Relaxed structures from a DFT study of the etch step COF2(g) → COF (on 1 N) + F (on 1 Si) (COF2 breaking its C-F bond) on bare β-Si3N4(10-10)

They can include metastable forms, forms that only their symmetry keeps from distorting, and reference structures, such as a clean host or a free molecule. Many lattices were held, and may come from another functional. Learned potentials proposed many of the starting structures, and made any amorphous part.

A slab (1 C, 2 F, 12 H, 48 N, 1 O and 36 Si atoms), relaxed in r2SCAN+rVV10 with the first 48 atoms held:
100
Lattice="11.5584 0 0 -1.5723 11.451 0 0 0 22.5" pbc="T T F"
H 10.957 0.417 6
H 8.768 2.325 6
H 6.58 4.234 6
H 4.391 6.142 6
H 2.203 8.051 6
H 0.014 9.96 6
H 4.838 0.961 7.159
H 2.649 2.869 7.159
H 0.461 4.778 7.159
H 9.831 6.686 7.159
H 7.642 8.595 7.159
H 5.454 10.504 7.159
Si 10.872 0.317 7.477
Si 8.683 2.225 7.477
Si 6.495 4.134 7.477
Si 4.306 6.042 7.477
Si 2.118 7.951 7.477
Si -0.071 9.859 7.477
N 5.232 0.477 7.955
N 9.247 0.663 7.975
N 3.044 2.386 7.955
N 7.058 2.571 7.975
N 0.855 4.294 7.955
N 4.87 4.48 7.975
N 10.225 6.203 7.955
N 2.681 6.388 7.975
N 8.037 8.111 7.955
N 0.493 8.297 7.975
N 5.848 10.02 7.955
N 9.863 10.205 7.975
N 0.355 1.511 8.179
N 9.725 3.42 8.179
N 7.536 5.328 8.179
N 5.348 7.237 8.179
N 3.159 9.145 8.179
N 0.971 11.054 8.179
Si 1.998 1.187 8.629
Si -0.191 3.095 8.629
Si 9.18 5.003 8.629
Si 6.991 6.912 8.629
Si 4.803 8.82 8.629
Si 2.614 10.729 8.629
Si 6.138 1.516 8.997
Si 3.95 3.425 8.997
Si 1.761 5.333 8.997
Si -0.427 7.242 8.997
Si 8.943 9.15 8.997
Si 6.754 11.059 8.997
N 7.275 0.605 9.904
N 5.067 2.519 9.905
N 2.897 4.422 9.902
N 0.688 6.335 9.905
N 10.079 8.238 9.902
N 7.871 10.152 9.904
N 2.782 10.895 10.349
N -0.038 3.243 10.359
N 7.143 7.06 10.359
N 1.972 1.133 10.47
N 9.152 4.95 10.47
N 4.773 8.766 10.47
Si 3.468 0.548 11.396
Si 1.201 2.536 11.399
Si 10.65 4.376 11.398
Si 8.38 6.354 11.399
Si 6.273 8.193 11.399
Si 3.994 10.172 11.39
Si 3.006 4.576 11.648
Si 10.195 8.388 11.65
Si 8.024 10.277 11.65
Si 7.382 0.751 11.651
Si 5.213 2.641 11.652
Si 0.837 6.467 11.653
Si 8.081 3.727 11.823
Si 3.706 7.555 11.808
Si -0.663 11.361 11.815
N 6.973 2.47 11.869
N 2.599 6.295 11.862
N 9.783 10.107 11.864
N 9.1 0.488 12.011
N 4.722 4.306 12.012
N 0.345 8.123 12.028
Si 10.162 1.692 12.294
Si 5.781 5.511 12.301
N 0.868 10.878 12.346
N 0.22 1.364 12.352
N 4.271 1.542 12.381
N 9.618 3.248 12.353
N 2.074 3.47 12.377
N 7.398 5.183 12.355
N -0.103 5.365 12.379
N 5.238 7.068 12.351
N 9.248 7.291 12.375
N 3.022 9.007 12.351
N 7.075 9.186 12.379
Si 1.389 9.309 12.443
N 4.872 11.097 12.378
F 1.464 9.169 14.576
F 2.928 10.689 14.988
C 2.731 9.43 15.14
O 3.359 8.596 15.649

A slab (1 C, 2 F, 12 H, 48 N, 1 O and 36 Si atoms), relaxed in r2SCAN+rVV10 with the first 48 atoms held:
100
Lattice="11.5584 0 0 -1.5723 11.451 0 0 0 22.5" pbc="T T F"
H 10.957 0.417 6
H 8.768 2.325 6
H 6.58 4.234 6
H 4.391 6.142 6
H 2.203 8.051 6
H 0.014 9.96 6
H 4.838 0.961 7.159
H 2.649 2.869 7.159
H 0.461 4.778 7.159
H 9.831 6.686 7.159
H 7.642 8.595 7.159
H 5.454 10.504 7.159
Si 10.872 0.317 7.477
Si 8.683 2.225 7.477
Si 6.495 4.134 7.477
Si 4.306 6.042 7.477
Si 2.118 7.951 7.477
Si -0.071 9.859 7.477
N 5.232 0.477 7.955
N 9.247 0.663 7.975
N 3.044 2.386 7.955
N 7.058 2.571 7.975
N 0.855 4.294 7.955
N 4.87 4.48 7.975
N 10.225 6.203 7.955
N 2.681 6.388 7.975
N 8.037 8.111 7.955
N 0.493 8.297 7.975
N 5.848 10.02 7.955
N 9.863 10.205 7.975
N 0.355 1.511 8.179
N 9.725 3.42 8.179
N 7.536 5.328 8.179
N 5.348 7.237 8.179
N 3.159 9.145 8.179
N 0.971 11.054 8.179
Si 1.998 1.187 8.629
Si -0.191 3.095 8.629
Si 9.18 5.003 8.629
Si 6.991 6.912 8.629
Si 4.803 8.82 8.629
Si 2.614 10.729 8.629
Si 6.138 1.516 8.997
Si 3.95 3.425 8.997
Si 1.761 5.333 8.997
Si -0.427 7.242 8.997
Si 8.943 9.15 8.997
Si 6.754 11.059 8.997
N 7.265 0.594 9.904
N 5.074 2.524 9.9
N 2.909 4.436 9.901
N 0.689 6.331 9.895
N 10.077 8.238 9.888
N 7.863 10.147 9.904
N -0.022 3.251 10.359
N 7.155 7.076 10.358
N 2.769 10.86 10.363
N 1.987 1.138 10.472
N 9.164 4.956 10.471
N 4.706 8.751 10.523
Si 3.452 0.52 11.426
Si 1.221 2.544 11.399
Si 10.682 4.398 11.4
Si 8.41 6.375 11.398
Si 6.299 8.187 11.422
Si 4.018 10.231 11.356
Si 7.416 0.775 11.646
Si 5.225 2.643 11.645
Si 3.021 4.6 11.643
Si 0.853 6.521 11.638
Si 10.254 8.411 11.625
Si 8.044 10.285 11.649
Si 8.111 3.747 11.813
N 2.62 6.346 11.848
Si 3.751 7.573 11.832
N 9.796 10.119 11.85
Si -0.645 11.368 11.839
N 6.996 2.486 11.854
N 0.423 8.187 11.935
N 9.125 0.505 11.998
N 4.738 4.31 12.011
Si 10.186 1.712 12.296
Si 5.808 5.501 12.317
N 5.272 7.058 12.346
N 0.238 1.38 12.358
N 4.311 1.518 12.362
N 9.643 3.268 12.355
N 2.095 3.489 12.369
N 7.428 5.199 12.358
N -0.068 5.399 12.366
N 9.296 7.317 12.354
N 7.084 9.202 12.386
N 0.869 10.886 12.377
N 4.928 11.088 12.364
N 3.098 9.072 12.639
Si 1.266 9.311 12.833
C 3.702 9.339 13.967
F 1.097 9.057 14.383
F 3.243 10.488 14.42
O 4.396 8.604 14.566

A slab (1 C, 2 F, 12 H, 48 N, 1 O and 36 Si atoms), relaxed in r2SCAN+rVV10 with the first 48 atoms held:
100
Lattice="11.5584 0 0 -1.5723 11.451 0 0 0 22.5" pbc="T T F"
H 10.957 0.417 6
H 8.768 2.325 6
H 6.58 4.234 6
H 4.391 6.142 6
H 2.203 8.051 6
H 0.014 9.96 6
H 4.838 0.961 7.159
H 2.649 2.869 7.159
H 0.461 4.778 7.159
H 9.831 6.686 7.159
H 7.642 8.595 7.159
H 5.454 10.504 7.159
Si 10.872 0.317 7.477
Si 8.683 2.225 7.477
Si 6.495 4.134 7.477
Si 4.306 6.042 7.477
Si 2.118 7.951 7.477
Si -0.071 9.859 7.477
N 5.232 0.477 7.955
N 9.247 0.663 7.975
N 3.044 2.386 7.955
N 7.058 2.571 7.975
N 0.855 4.294 7.955
N 4.87 4.48 7.975
N 10.225 6.203 7.955
N 2.681 6.388 7.975
N 8.037 8.111 7.955
N 0.493 8.297 7.975
N 5.848 10.02 7.955
N 9.863 10.205 7.975
N 0.355 1.511 8.179
N 9.725 3.42 8.179
N 7.536 5.328 8.179
N 5.348 7.237 8.179
N 3.159 9.145 8.179
N 0.971 11.054 8.179
Si 1.998 1.187 8.629
Si -0.191 3.095 8.629
Si 9.18 5.003 8.629
Si 6.991 6.912 8.629
Si 4.803 8.82 8.629
Si 2.614 10.729 8.629
Si 6.138 1.516 8.997
Si 3.95 3.425 8.997
Si 1.761 5.333 8.997
Si -0.427 7.242 8.997
Si 8.943 9.15 8.997
Si 6.754 11.059 8.997
N 7.279 0.608 9.904
N 5.068 2.521 9.906
N 2.896 4.42 9.903
N 0.688 6.335 9.906
N 10.079 8.238 9.904
N 7.87 10.15 9.905
N 2.791 10.906 10.343
N -0.038 3.242 10.361
N 7.141 7.06 10.36
N 1.969 1.132 10.468
N 9.153 4.952 10.47
N 4.773 8.765 10.468
Si 3.466 0.537 11.393
Si 1.201 2.535 11.399
Si 10.651 4.381 11.397
Si 8.382 6.357 11.398
Si 6.268 8.196 11.398
Si 3.98 10.166 11.393
Si 7.38 0.748 11.648
Si 3.002 4.577 11.648
Si 8.026 10.274 11.65
Si 5.209 2.638 11.651
Si 0.835 6.48 11.655
Si 10.208 8.388 11.653
Si 8.08 3.726 11.822
Si 3.698 7.561 11.799
Si -0.656 11.359 11.799
N 6.971 2.468 11.873
N 2.597 6.294 11.864
N 9.784 10.107 11.863
N 9.098 0.486 12.01
N 4.72 4.304 12.01
N 0.35 8.128 12.045
N 0.22 1.36 12.348
Si 10.164 1.691 12.277
Si 5.78 5.514 12.277
N 5.233 7.068 12.347
N 3.013 9.004 12.342
N 0.868 10.875 12.339
N 4.263 1.54 12.379
N 9.618 3.248 12.351
N 2.072 3.469 12.381
N 7.397 5.184 12.352
N -0.101 5.368 12.379
N 9.249 7.296 12.376
N 7.07 9.188 12.382
N 4.865 11.098 12.376
Si 1.381 9.299 12.574
O 1.341 9.248 14.478
F 2.777 10.91 14.727
C 2.001 10.004 15.162
F 1.966 9.947 16.444
